First-principles data

[transition-state theory on rev-vdW-DF2//r²SCAN+rVV10 (no better than guessing on published processes)] bare Mo(110) versus amorphous SiO2 with 4.1 OH per nm², initial uptake of tricarbonyl(cycloheptatriene)molybdenum after the inhibitor butanal (100 Pa; a layer with a one-molecule gap in each cell wherever it stays), precursor at 10 Pa (remark: this method missed its lab check on sticking probabilities; first steps on ideal surfaces, not a film's selectivity; one patch of a glass that a learned potential made; the limits are for a further step that takes 1 s or no time; the slab has a lower form; this approach missed its lab check on selectivity; uptake on Mo(110) is rough; uptake on SiO2 may be too low): lower bound on log10(r_uptake on Mo(110) / r_uptake on SiO₂) at 150 °C = -31.3, lower bound on log10(r_uptake on Mo(110) / r_uptake on SiO₂) at 250 °C = -25.9, lower bound on log10(r_uptake on Mo(110) / r_uptake on SiO₂) at 350 °C = -22.2, upper limit of the common logarithm of the uptake rate on Mo(110) divided by that on SiO₂, 150 °C = -29.5, upper limit of the common logarithm of the uptake rate on Mo(110) divided by that on SiO₂, 250 °C = -22.0, upper limit of the common logarithm of the uptake rate on Mo(110) divided by that on SiO₂, 350 °C = -16.9